DFT results

Compound  Space group  System  Method  Remark  net spin moment [μ_B/atom]
Cr2CdC  Cm  moments aligned in the same direction  HISS  doubtful: the cell isn't fully relaxed  1.69